{"formula": "RbCaNpCl6", "sg": "P-31c", "xc": "r2SCAN+rVV10", "μ_Np [μB]": 3.69}
{"formula": "Co5Zr4Hf", "sg": "P4/mmm, #123", "xc": "r2SCAN", "μ_Hf [μB]": -0.20}